formula & system & theory & remark & result \\
\hline
unsupported 6-cation-layer (001) slab cleaved from ferroelectric o-Hf₀.₅Zr₀.₅O₂ (Pca21) & polar axis c, Hf and Zr in alternate planes, 1×2 cell, with 2 × (OH⁻ added on the positive face and H⁺ added on the negative face), doped with 2 Nd for Hf and 1 O vacancy per 53 Å² cell, dopants in the outermost cation layer at the polarization's negative face & PBEsol on r2SCAN+rVV10 geometries & not checked against measurements; sensitive to the arrangement of H & doping-induced shift of the vacuum level at the positive polar face relative to that at the negative polar face 0.38 eV \\
unsupported 6-cation-layer (001) slab cleaved from ferroelectric o-ZrO₂ (Pca21) & polar axis c, 1×2 cell, with 2 × (OH⁻ added on the positive face and H⁺ added on the negative face), doped with 1 Ce for Zr per 53 Å² cell, dopants in the middle layers & r2SCAN on r2SCAN+rVV10 geometries & not checked against measurements; sensitive to the arrangement of H; its sign can depend on which middle layer the dopants took & doping-induced shift of the vacuum level at the positive polar face relative to that at the negative polar face 0.22 eV \\
free-standing Hf₀.₅Zr₀.₅O₂ slab (parent phase: tetragonal P42/nmc, orientation: (101), cation layers: 6) & indexed on a 3.6 × 3.6 × 5.2 Å cell, Hf and Zr in alternate planes, with 2 H2O taken up on each face, doped with 2 N for O and 1 O vacancy per 45 Å² cell, dopants in the second cation layer at the face with the higher vacuum level before doping & PBEsol on r2SCAN+rVV10 geometries & not checked against measurements; includes a lasting rearrangement of the host; sensitive to the arrangement of H & doping-induced change in the vacuum-level step (face with the higher undoped vacuum level minus face with the lower) -0.99 eV \\
substrate-free HfO₂ film 6 cation layers thick, cut parallel to the (1̄11) plane of the monoclinic P21/c crystal & bare, doped with 1 Be for Hf and 1 O vacancy per 44 Å² cell, dopants in the second cation layer & PBEsol on r2SCAN+rVV10 geometries & not checked against measurements; includes a move of the O vacancy to the surface & dopant-induced shift in the vacuum-level step ΔE_vac (dopant side minus far side) -0.29 eV \\
unsupported 6-cation-layer (001) slab cleaved from ferroelectric o-ZrO₂ (Pca21) & polar axis c, 1×2 cell, with 2 × (OH⁻ added on the positive face and H⁺ added on the negative face), doped with 1 Y for Zr and 1 interstitial H per 53 Å² cell, dopants in the middle layers & PBEsol on r2SCAN+rVV10 geometries & not checked against measurements; sensitive to the arrangement of H; its sign can depend on which middle layer the dopants took & doping-induced shift of the vacuum level at the positive polar face relative to that at the negative polar face -0.06 eV \\